DFT results

| Crystal | Symmetry | Case | Functional | Remark | Highest Γ-point phonon frequency [cm⁻¹] |
|---|---|---|---|---|---|
| Pb2Cd2S3Te | Pm | +1.5% uniaxial strain along [010] | r²SCAN | without LO-TO splitting | 286 |
| Rh5Ni | P4/mmm | -2% uniaxial strain along [001] | r²SCAN | without LO-TO splitting | 265 |
| AlGaP2O8 | Cm | - | r²SCAN | without LO-TO splitting | 1211 |
| CaCu2Sn2 | C2/m, No. 12 | - | GGA-PBEsol | without LO-TO splitting | 222 |
| AsGaInSb | P3m1, No. 156 | +1.5% biaxial strain in the (11-20) plane, other dimensions held | GGA-PBEsol | without LO-TO splitting | 239 |
| Cs3IO | Pm-3m, No. 221 | - | GGA-PBEsol | without LO-TO splitting | 71 |
| CdOSc2Zr | P4/mmm, No. 123 | on the lattice of MgSc2ZrO | GGA-PBEsol | without LO-TO splitting | 473 |
| Ac2O4Zn | I4/mmm, No. 139 | - | HSE | without LO-TO splitting | 612 |
| Ta5Zn | P-62m | - | PET-OMAD-S (machine-learned potential) | without LO-TO splitting | 186 |
| N3Y2Zr | P-3m1, No. 164 | at 8 GPa | PET-OMAD-S (machine-learned potential) | without LO-TO splitting | 544 |
| GaInSe2Te | Cm, No. 8 | -0.75% biaxial strain in the (001) plane | r2SCAN+D3(BJ) | without LO-TO splitting | 301 |
| Al3Ga4P3Sb4 | R3m, No. 160 | - | PET-OMAD-S (machine-learned potential) | without LO-TO splitting | 416 |
| C5Ti4Zr | I4/m, No. 87 | - | PET-OMAD-S (machine-learned potential) | without LO-TO splitting | 683 |
| CrF6Zn | R-3, No. 148 | - | PET-OMat-S (machine-learned potential) | without LO-TO splitting | 612 |
| In3AlS6 | Cm | at 6 GPa | r2SCAN+D3(BJ) | without LO-TO splitting | 564 |
| PdSi2Zr6 | P-62m, No. 189 | - | GGA-PBEsol | without LO-TO splitting | 313 |
| GeSiTa2 | P2/m, No. 10 | - | HSE | without LO-TO splitting | 382 |
| SrRhAs | P63/mmc | - | PET-OMat-S (machine-learned potential) | without LO-TO splitting | 244 |
| BeCsI5Mg | P1, No. 1 | - | PET-MAD-S 1.6 (machine-learned potential) | without LO-TO splitting | 480 |
| Al2In3P2Sb3 | R3m, No. 160 | - | r²SCAN | without LO-TO splitting | 420 |
| AuCuIn2 | Amm2, No. 38 | - | GGA-PBEsol | without LO-TO splitting | 150 |
| Rb2Ag2ThS4 | C2/m | - | r²SCAN | without LO-TO splitting | 283 |
| cobalt monotelluride (CoTe) | P63/mmc, No. 194 | - | DFT-LDA | without LO-TO splitting | 230 |
| GaBi3Se3Te3 | Pm | - | r2SCAN+rVV10 | without LO-TO splitting | 208 |
| lithium indium ditelluride (LiInTe2) | P-3m1, No. 164 | - | HSE | without LO-TO splitting | 241 |
| Pb2Sn2Se2STe | Cm | +3% biaxial strain in the (001) plane | GGA-PBEsol | doubtful: differences from other cells or methods may come from unequal k-meshes, smearings or other settings; without LO-TO splitting | 168 |
| Hf2SSe5Sn | Cm, No. 8 | +3% uniaxial strain along [010] | rVV10 | without LO-TO splitting | 273 |
| AlOSe2Y | P4/nmm, No. 129 | - | MACE-MPA-0 (machine-learned potential) | without LO-TO splitting | 503 |
| LuScAu2O6 | P2/m | +4.5% biaxial strain in the (100) plane | GGA-PBEsol | without LO-TO splitting | 731 |
| KRbS | F-43m, No. 216 | - | DFT-LDA | without LO-TO splitting | 184 |
| HfLaNaO4 | P4/nmm, No. 129 | - | GGA-PBEsol | without LO-TO splitting | 769 |
| CaInN | P4/nmm | on the lattice of SrInN | GGA-PBEsol | without LO-TO splitting | 609 |